r²SCAN run on NH4ZnBP2O8 [P-1] finished: √⟨u²⟩ per Cartesian component for N at 0 K = 0.080 Å, √⟨u²⟩ per Cartesian component for H at 0 K = 0.153 Å, √⟨u²⟩ per Cartesian component for Zn at 0 K = 0.045 Å, √⟨u²⟩ per Cartesian component for B at 0 K = 0.052 Å, √⟨u²⟩ per Cartesian component for P at 0 K = 0.042 Å, √⟨u²⟩ per Cartesian component for O at 0 K = 0.060 Å
r2SCAN+U and HSE06 run on LaCrSbO6 [Cc] finished: stiffness matrix element C11 = 255 GPa, stiffness matrix element C12 = 133 GPa, stiffness matrix element C13 = 91.3 GPa, stiffness matrix element C22 = 262 GPa, stiffness matrix element C23 = 95.6 GPa, stiffness matrix element C33 = 176 GPa
r2SCAN+rVV10 run on GaPSe2S2 [P1] finished: average vibrational frequency of the gallium atoms = 175 cm^-1, average vibrational frequency of the phosphorus atoms = 389 cm^-1, average vibrational frequency of the selenium atoms = 145 cm^-1, average vibrational frequency of the sulfur atoms = 251 cm^-1
r2SCAN with spin–orbit coupling run on SrCaZnSbP [Cmc2_1] (remark: The undoped crystal's own electrons and holes change the coefficient by 10 μV/K or more up to 10¹⁸ per cm³ at 600 K and up to 10¹⁹ at 900 K, and the second set's often at heavier doping and lower temperature too. Those values hang on the gap, and on giving electrons and holes the same relaxation time. r2SCAN usually makes a gap too narrow. HSE06 gives these bands a gap of 0.61 eV) finished: intrinsic charge-carrier density (ni, 300 K) = 1.9e+16 cm⁻³, intrinsic charge-carrier density (ni, 600 K) = 1.3e+18 cm⁻³, intrinsic charge-carrier density (ni, 900 K) = 6.9e+18 cm⁻³
r²SCAN run on NaLiSiF6 [P312] finished: root-mean-square displacement of sodium along the c axis at 298 K = 0.110 Å, r.m.s. amplitude of thermal vibration of Na transverse to the c-axis at T = 298 K = 0.124 Å, root-mean-square displacement of lithium along the c axis at 298 K = 0.154 Å, r.m.s. amplitude of thermal vibration of Li transverse to the c-axis at T = 298 K = 0.115 Å, root-mean-square displacement of silicon along the c axis at 298 K = 0.102 Å, r.m.s. amplitude of thermal vibration of Si transverse to the c-axis at T = 298 K = 0.090 Å
r2SCAN+rVV10 run on sodium yttrium scandium selenide Na3Y2ScSe6 [C2/m], T = 600 K finished: lattice thermal conductivity κL in the a direction = 2.2 W/mK, lattice thermal conductivity κl in the b direction = 2.0 W/mK, c-axis lattice thermal conductivity = 1.1 W/mK
HSE06 with spin–orbit coupling run on zinc zirconium niobium oxide ZnZrNb2O8 [P2], p-type conduction finished: peak relaxation-time-normalized power factor at room temperature = 14 ×10¹⁰ W/(m K² s), peak relaxation-time-normalized power factor at 600 K = 23 ×10¹⁰ W/(m K² s), peak relaxation-time-normalized power factor at 900 K = 25 ×10¹⁰ W/(m K² s)
r²SCAN run on holmium scandium sulfide HoScS3 [Pnma], T = 600 K finished: phonon thermal conductivity (κph) = 1.1 W/mK, κL (isotopically pure) = 1.1 W/mK, lattice thermal conductivity at a grain size of 100 nm = 1.0 W/mK, lattice contribution to the thermal diffusivity = 0.57 mm²/s, ρc_v = 1.92 MJ/(m³ K), specific-heat-weighted anharmonic phonon linewidth in percent of frequency = 6.3
r2SCAN+rVV10 run on defect chalcopyrite zinc gallium telluride finished: mean Zn on-site force constant = 83 N/m, mean Ga on-site force constant = 127 N/m, mean Te on-site force constant = 113 N/m
HSE06 with spin–orbit coupling run on Ba4B2ON4 [Cmce], CB electrons finished: Seebeck coefficient S at T = 600 K and doping concentration 1e+18 cm⁻³ = -703 uV/K, Seebeck coefficient S at T = 600 K and doping concentration 1e+19 cm⁻³ = -504 uV/K, Seebeck coefficient S at T = 600 K and doping concentration 1e+20 cm⁻³ = -306 uV/K, Seebeck coefficient S at T = 600 K and doping concentration 1e+21 cm⁻³ = -114 uV/K
HSE06 with spin–orbit coupling run on ZnGa2O4 (zinc gallate) [Imma], p-type conduction finished: Seebeck coefficient S at T = 900 K and doping concentration 1e+18 cm⁻³ = 821 uV/K, Seebeck coefficient S at T = 900 K and doping concentration 1e+19 cm⁻³ = 623 uV/K, Seebeck coefficient S at T = 900 K and doping concentration 1e+20 cm⁻³ = 424 uV/K, Seebeck coefficient S at T = 900 K and doping concentration 1e+21 cm⁻³ = 226 uV/K
r2SCAN with spin–orbit coupling run on thallium aluminum selenide TlAlSe2 [I4/mcm] (remark: The undoped crystal's own electrons and holes change the coefficient by 10 μV/K or more up to 10¹⁸ per cm³ at 600 K and up to 10¹⁹ at 900 K, and the second set's often at heavier doping and lower temperature too. Those values hang on the gap, and on giving electrons and holes the same relaxation time. r2SCAN usually makes a gap too narrow. HSE06 gives these bands a gap of 0.79 eV) finished: thermopower S (undoped, a direction, 600 K) = 115 uV/K, thermopower S (undoped, a direction, 900 K) = 88 uV/K, intrinsic Seebeck coefficient along the c axis at 600 K = -589 uV/K, intrinsic Seebeck coefficient along the c axis at 900 K = -437 uV/K